Simulation summary

With r2SCAN, we obtain for tetragonal Mg3ZnS2Se2 (I4/mmm) (uniaxial [100] strain of +2.25%, laterally clamped) an electron effective mass m* of 0.27 m_0.
With LDA, we obtain for monoclinic GeSiAs2O (Cc) (-2.4% (100) biaxial strain) an electron effective mass m* of 0.31 m_0.
With TPSS, we obtain for HfZr2O6 (C2) an electron effective mass m* of 0.64 m_0.
With PBE, we obtain for Pb3SnTi2O9 (P4mm) an electron effective mass m* of 0.53 m_0.
Calculations on rhombohedral Li2NbAsO6 (R3) with mBJ yield an electron effective mass m* of 1.71 m_0.
Calculations on cubic Cs2PbSnBr6 (Fm-3m) (+1.6% [001] uniaxial strain) with r2SCAN yield an electron effective mass m* of 0.20 m_0.
With PBE, we obtain for rhombohedral Cd2BiTaO6 (R-3) ((0001) biaxial strain, ε∥ = -3%, ε⊥ = 0) an electron effective mass m* of 0.45 m_0.
Calculations on tetragonal Li2GeWO6 (P4/m) with PBE yield an electron effective mass m* of 0.38 m_0.
Calculations on rhombohedral ordered In1.5Al0.5O3 (R3) with PBEsol yield an electron effective mass m* of 0.20 m_0.
With r2SCAN, we obtain for Sc3BN4 (Pm) an electron effective mass m* of 0.89 m_0.
Calculations on trigonal Ga7YP8 (P3m1) with PBE (remark: doubtful) yield an electron effective mass m* of 0.73 m_0.
With PBEsol, we obtain for cubic Cd2MnSiO6 (Fm-3m) (remark: not the ground state) an electron effective mass m* of 0.23 m_0.
With WC, we obtain for half-Heusler TiPtGe (F-43m) (+1.6% biaxial strain in the (001) plane, other dimensions held) (remark: doubtful) an electron effective mass m* of 0.54 m_0.
Calculations on rhombohedral Mn2OS (R-3m) with PBE yield an electron effective mass m* of 0.34 m_0.
With PBE+D3(BJ), we obtain for trigonal Ga4TeSe2S (P3m1) an electron effective mass m* of 0.11 m_0.
Calculations on monoclinic ZrSi2O6 (C2) (+1% [100] uniaxial strain) with RPBE (remark: doubtful) yield an electron effective mass m* of 1.23 m_0.
Calculations on Ta3NbO10 (Pm) with r2SCAN yield an electron effective mass m* of 0.74 m_0.
Calculations on tetragonal NaAuRe2O8 (I-4) with revPBE yield an electron effective mass m* of 0.75 m_0.
Calculations on monoclinic WMoS2Te2 (Cm) (-0.75% (100) biaxial strain) with LDA (remark: doubtful) yield an electron effective mass m* of 0.56 m_0.
When unstrained TiO2 (anatase, I41/amd) is measured, the electron mass is 1 m_e (approximate). Calculations on TiO2 (anatase) ((001) biaxial strain, ε∥ = +2.4%, ε⊥ = 0) with PBEsol yield an electron effective mass m* of 0.59 m_0.
Calculations on rhombohedral Ga7Te10 (R32) (under 8 GPa pressure) with LDA yield an electron effective mass m* of 0.29 m_0.
With PBEsol, we obtain for ScAsO4 (I-4) (on the lattice of ScPO4) (remark: doubtful) an electron effective mass m* of 1.69 m_0.
With vdW-DF, we obtain for rhombohedral ZnNi3O4 (R-3m) an electron effective mass m* of 1.30 m_0.
Calculations on trigonal ordered Ge0.5Si0.5P (P3m1) (under 2 GPa pressure) with rVV10 yield an electron effective mass m* of 0.34 m_0.